DFT results

MgIn2 [C2/m], neutral Mg vacancy, 27-atom cell, In-rich by PET-OMAD-S (machine-learned potential) → ΔE_f 0.3 eV
Ca4PAsI2 [C2/m] by HSE06@PBE → calculated E_g 2.4 eV
YSc [P-6m2], (11-20) surface, 3.4 Å film by PBE (remark: doubtful: it includes the strain energy of another functional's geometry) → E_surf 1.3 J/m^2
NaBiCl4 [C2/m], sheet, 2 layers by r²SCAN → calculated minimum vertical band gap 3.278 eV
2H beta-GaSe, 2D form, 1L by LDA → average electron effective mass 0.15 m₀
TiNbN2 [I41/amd] by r²SCAN → length of lattice vector a 4.335 Å, lattice constant c 8.651 Å
Pb8SeS7, 2D form by HSE06@PBE → ionization energy 4.8 eV
Fe5ZnO8 [F-43m] by RPBE (remark: not the ground state) → electronic density of states near the Fermi level (within about 0.4 eV) 0.710 states/eV per atom, spin polarization near E_F -97.10 %, largest local magnetic moment (spin contribution) 3.365 Bohr magnetons
TaB, (110) slab, ~11 Å thick, outermost Ta replaced by Hf by PBEsol → electronic density of states near the Fermi level (within about 0.2 eV) 0.450 states/eV per atom
GeSnO4(010) surface [Cmmm], 10.0 Å thin film by PBE → mean distance to the closest neighbouring atom 1.957 Å, slab thickness between the outermost nuclei 9.130 Å, minimum interatomic distance 1.871 Å
AlSc3N4 [C2/m] by PET-OMAD-S (machine-learned potential) → V/N 10 Å^3/atom
gamma-InSe [R3m], 2D form, 3-layer slab by optB88-vdW → ionization energy 5.7 eV